First-principles data

crystal	symmetry	case	theory	remark	result	measured
TlBa$_{2}$PCl$_{2}$	No. 187	(11-20) surface, 4.4 Å film	PET-OMAD-S (machine-learned potential)	-	surface energy 0.31 J m⁻²	-
MoI$_{3}$ (molybdenum triiodide)	No. 59	neutral molybdenum-on-iodine antisite defect (Mo$_\text{I}$) (site 2 of 4), 32-atom cell, Mo-rich	r²SCAN+rVV10	-	energy of formation 3.84 eV	-
TaO$_{2}$I	No. 63	two-dimensional crystal, 1 layer	HSE12s	-	ionization potential 6.20 eV	-
Al$_{2}$Cu$_{4}$Y	No. 139	(101) surface, 4.0 Å film	r²SCAN+SOC	doubtful: it includes the strain energy of another functional's geometry	surface energy 1.64 J m⁻²	-
double perovskite CoSr$_{2}$TeO$_{6}$	-	manganese-on-cobalt substitution (Mn$_\text{Co}$), 1 in 4	r²SCAN+rVV10	-	total spin magnetic moment of the cell 14 μ_B; largest on-site spin moment 4.261 μ_B	-
Al$_{3}$PtRu$_{2}$	No. 65	cadmium-on-aluminum substitution (Cd$_\text{Al}$) (14-fold site), 1 in 12	WC	-	average DOS within approximately ±0.4 eV of the Fermi level 0.477 states/eV per atom	-
SiGe	No. 12	(001) surface, 6.7 Å film, hydrogen-capped	optB88-vdW	doubtful: the cell's symmetry or starting geometry may have kept it from a lower structure	electron affinity 3.41 eV	-
PdCoFe$_{10}$	No. 12	-	r²SCAN+rVV10	-	average volume per atom 11.9 Å3/atom	-
OsNaOCl$_{4}$	No. 12	two-dimensional crystal, 2 layers	v2-sregTM	-	calculated energy band gap 0.00 eV	-
Sc6Au5Ga	Cmmm	(010) surface, 21.4 Å film	PBEsol	-	surface energy 1.24 J m⁻²	-
TiSe$_{2}$ (titanium diselenide)	-	phosphorus-on-selenium substitution (P$_\text{Se}$) in a sheet, 1 in 24	r2SCAN	-	a-axis lattice constant 3.548 angstrom; thickness d from the bottommost to the topmost atom 3.074 angstrom; average distance from the impurity site to the 3 nearest atoms 2.402 angstrom; areal strain based on area per atom -0.396 %	-
TiPt	P4/mmm	neutral Ti-on-Pt antisite, 32-atom cell, Ti-rich	MACE-MPA-0 (machine-learned potential)	-	energy of formation -0.16 eV	-
LaYPdCu	F-43m	-	optPBE-vdW	-	average DOS within approximately ±0.2 eV of the Fermi level 0.829 states/eV per atom	-
AlIn$_{3}$SbAs$_{3}$	No. 38	-	PBEsol	-	max. Γ phonon freq. (computed cell) 332.4 cm-1; In$_{3}$AlSb$_{4}$–In$_{3}$AlAs$_{4}$ mixing energy (Amm2 endmembers as reference) 8.493 meV/atom	-
Zn3SSeTe	Imm2	(100) surface, 8.1 Å film	HSEsol	-	calculated smallest valence-to-conduction band gap at the same k-point 2.385 eV	-
GaP (gallium phosphide)	No. 136	(001) surface, 3.8 Å film	r2SCAN	-	surface energy 0.69 J m⁻²	GaP (F-43m): surface energy = 2.6 J/m² (single crystal, (100) face, indentation bend fracture)
SnAt$_{2}$	No. 186	two-dimensional crystal, 1 layer	rVV10	-	calculated smallest valence-to-conduction band gap at the same k-point 1.999 eV	-
Y2NiZnO6	R-3	(11-20) surface, 10.9 Å film	r2SCAN	-	surface energy 1.32 J m⁻²	-
Al$_{4}$CdAs$_{2}$P$_{2}$S	No. 6	-	r²SCAN+D4	-	onset of the high-absorption region (α ≥ 10/μm) 3.450 eV; power reflection coefficient at 589 nm 24.82 %; index of refraction at 589 nm 2.986; k (589 nm) 0.001; index of refraction at 193 nm 1.713; k (193 nm) 2.588	-
In7NAs6	R3m	neutral In vacancy (site 1 of 7), 42-atom cell	HSE06	doubtful: a hybrid seldom loses a moment, so this one has probably kept a false state from its start	calculated energy gap between occupied and unoccupied states 0.000 eV; total spin magnetic moment of the cell 0.000 μ_B; largest on-site spin moment 0.708 μ_B	-
scandium aluminate perovskite	-	(100) surface, 7.8 Å film	HSE06	-	surface energy 1.73 J m⁻²	-
Mo$_{2}$AsS$_{2}$	No. 11	(110) surface, 11.2 Å film	PBEsol	doubtful: the cell's symmetry or starting geometry may have kept it from a lower structure	surface energy 1.91 J m⁻²	-
Hg$_{3}$TeSe$_{2}$	No. 36	-	r2SCAN	-	compression modulus 46 GPa	-
Sn$_{3}$InPd$_{4}$Ba$_{2}$	No. 115	-	SCAN+rVV10	-	average DOS within approximately ±0.4 eV of the Fermi level 0.562 states/eV per atom	-
In$_{2}$BaAs$_{2}$	No. 10	germanium-on-arsenic substitution (Ge$_\text{As}$) (site 2 of 4), 1 in 16	r2SCAN	-	a-axis lattice constant 10.32 angstrom; lattice parameter b 4.353 angstrom; unit-cell edge length c 13.47 angstrom; average distance from the impurity site to the 3 nearest atoms 2.663 angstrom; atomic volume change ΔΩ/Ω$_{0}$ 0.209 %	-
GaIn$_{2}$Sr$_{4}$	-	(10-11)-oriented film, about 14 Å thick (on the ordered crystal's own axes)	r2SCAN	-	average DOS within approximately ±0.2 eV of the Fermi level 0.958 states/eV per atom	-
HfSbTe	Immm	(100) surface, 5.8 Å film	r2SCAN	-	calculated energy band gap 0.00 eV	-
CsMg2Zn2As3	P-4m2	neutral Cs vacancy, 32-atom cell, from the pure elements	LDA	doubtful: it includes the strain energy of another functional's geometry	energy of formation 2.91 eV	-
SrLaGaO4	I4mm	(100) surface, 9.6 Å film	r²SCAN+D3(BJ)-ATM	-	electron affinity 1.54 eV	-
ferroelectric LiNbO3	R3c	Lu substituting for Nb, 1 in 8	r2SCAN	-	ΔE$_{sub}$ 3.67 eV	-
Al$_{5}$Ta$_{4}$	No. 139	-	mBEEF	-	average DOS within approximately ±0.4 eV of the Fermi level 0.405 states/eV per atom	-
Ga$_{3}$In$_{3}$S$_{8}$	No. 44	neutral missing indium atom (V$_\text{In}$) (6-fold site), 28-atom cell, from the pure elements	LDA	-	energy of formation 0.68 eV	-